Simulation summary

compound & space group & functional & remark & result \\
\hline
Ti$_{3}$RhSi$_{3}$ & Cmcm, No. 63 & r²SCAN & - & ħω_p 2.46 eV; square root of the mean-square Fermi velocity 2.75 ×10⁵ m/s; product of resistivity and mean free path 23.8 ×10⁻¹⁶ Ω m²; ħω_p,min 2.02 eV; largest principal plasma frequency 3.11 eV; ρ$_{0λ}$ along the best axis 15.5 ×10⁻¹⁶ Ω m² \\
YTi$_{4}$Ru$_{5}$ & P4/mmm, No. 123 & r²SCAN & - & number of 4d electrons per yttrium atom in filled states 2.2; band center ε_4d − E$_{F}$ of occupied Y states -2.26 eV; number of 3d electrons per titanium atom in filled states 2.7; band center ε_3d − E$_{F}$ of occupied Ti states -2.51 eV; number of 4d electrons per ruthenium atom in filled states 7.4; band center ε_4d − E$_{F}$ of occupied Ru states -2.61 eV \\
Sr$_{2}$RhPtAl$_{4}$ & Amm2, No. 38 & r²SCAN & metallic, and in good metals electrons carry most of the heat & bulk/shear modulus ratio 1.65; longitudinal sound velocity 4.56 km s⁻¹; S-wave velocity V$_{S}$ 2.64 km s⁻¹; average sound velocity 2.93 km s⁻¹; Debye temperature θ$_{D}$ 310 K; minimum phonon thermal conductivity 0.69 W/mK \\
Y$_{17}$Al$_{12}$ & I-43m, No. 217 & r²SCAN & - & imaginary part of the interband dielectric function at 0.5 eV 93; imaginary part of the interband dielectric function at 0.75 eV 60; imaginary part of the interband dielectric function at 1 eV 50; imaginary part of the interband dielectric function at 1.25 eV 35; imaginary part of the interband dielectric function at 1.5 eV 26; imaginary part of the interband dielectric function at 2 eV 22 \\
Ba6PS4 & Cmcm & r²SCAN+rVV10 & - & μ_0M_s 0.028 T; spin polarisation at the Fermi level 37 % \\
Hf$_{3}$TaNi$_{12}$ & P4/mmm, No. 123 & r²SCAN & - & average Bader volume per Hf atom 11.9 Å3; average Bader volume per Ta atom 12.6 Å3; average Bader volume per Ni atom 12.7 Å3 \\
Zr$_{3}$Mn$_{7}$Fe$_{2}$ & R-3m, No. 166 & r²SCAN & - & modulus of rigidity 70.4 GPa; Young's modulus (Y) 167 GPa; ν 0.19; density ρ 6.96 g cm⁻³; B 89.4 GPa; elastic anisotropy (universal index) 0.04 \\
Mg$_{5}$Pd$_{4}$In$_{4}$ & I4/m, No. 87 & r²SCAN & - & electric field gradient V$_{zz}$ at Pd -1.96 ×10²¹ V/m²; asymmetry parameter of the electric field gradient at Pd 0.62; absolute value of eQV_zz/h at the palladium nucleus 31.3 MHz; highest Pd NQR frequency 8.81 MHz; electric field gradient V$_{zz}$ at In 16.5 ×10²¹ V/m²; asymmetry parameter of the electric field gradient at In 0.29 \\
Tm$_{2}$Fe$_{2}$Si$_{2}$C & C2/m, No. 12 & r²SCAN & - & mean atomic volume 15.0 Å³ per atom \\
AgInAl$_{4}$Se$_{8}$ & C2, No. 5 & r²SCAN+rVV10 & - & number of 4d electrons per silver atom in filled states 9.8; silver 4d band centre (filled states only, valence band top at zero) -2.69 eV; number of 5s electrons per indium atom in filled states 1.0; indium 5s band centre (filled states only, valence band top at zero) -6.28 eV; number of 5p electrons per indium atom in filled states 1.5; number of 3p electrons per aluminum atom in filled states 1.7 \\
Sr2NpO5(OH) & P1 & r²SCAN & - & density of states effective mass for electrons 29 m_e; N$_{c}$ at 300 K 3.9e+21 cm^-3; energy offset of the second conduction band from the first 0.65 eV; m$_{h}$ 7.0 m_e; m$_{dh}$* 12 m_e; N$_{V}$ (300 K) 1.1e+21 cm^-3 \\
Mg$_{7}$Zn$_{2}$ & P-3m1, No. 164 & r²SCAN & - & free-carrier plasma energy without interband screening 6.93 eV; lowest of the three principal unscreened plasma energies 6.80 eV; lowest plasmon energy 11.25 eV; negative of the ratio of the real to the imaginary part of the permittivity at 633 nm 2.2; solar energy absorption of an opaque layer 13 %; daylight transmission at 10 nm thickness 19 % \\
Ca$_{5}$Sb$_{2}$ & C2/c, No. 15 & r²SCAN+rVV10 & - & elastic tensor component C$_{46}$ 2.8 GPa \\
NaAgPtF$_{6}$ & P-31c, No. 163 & r²SCAN & - & average Bader volume per Na atom 8.3 Å3; average Bader volume per Ag atom 20.0 Å3; average Bader volume per Pt atom 12.6 Å3; average Bader volume per F atom 15.1 Å3 \\
CdSbO2I & P21/m & r²SCAN & - & density of states effective mass for electrons 0.57 m_e; N$_{c}$ at 300 K 1.1e+19 cm^-3; energy offset of the second conduction band from the first 0.72 eV; m$_{h}$ 0.85 m_e; m$_{dh}$* 1.5 m_e; N$_{V}$ (300 K) 4.8e+19 cm^-3 \\
cubic K$_{2}$Zn$_{2}$(SO$_{4}$)$_{3}$ & - & r²SCAN & - & E$_{hull}$ 1 meV atom⁻¹; cohesive energy 4.26 eV atom⁻¹; density ρ 3.38 g cm⁻³ \\